Calculated properties

## wurtzite GaN, substitutional Na on the Ga site, charge 0, spin 1, about Cs symmetry, nucleus: Ga with 4 N at 1.93 to 1.96 Å, 1.96 Å from the atom with the most spin, mean of 2 alike
PBEsol on HSE06 geometries results
remark: the isotropic part lacks core polarization
isotropic ⁶⁹Ga hyperfine coupling a: -34.8 MHz
axial ⁶⁹Ga hyperfine coupling b (A∥ = a + 2b): 1.20 MHz

## InGaZnO4 (P2/m), Al on Zn's site next to interstitial O, Ga and Zn ordered in rows, charge 0, spin 1/2, about C1 symmetry, nucleus: Ga with 4 O at 1.82 to 1.91 Å, 3.43 Å from the atom with the most spin
DD-PBE0 on HSE06 geometries results
remark: this charge is never the stable one; the isotropic part lacks core polarization
isotropic ⁶⁹Ga hyperfine coupling a: -40.6 MHz
axial ⁶⁹Ga hyperfine coupling b (A∥ = a + 2b): 3.31 MHz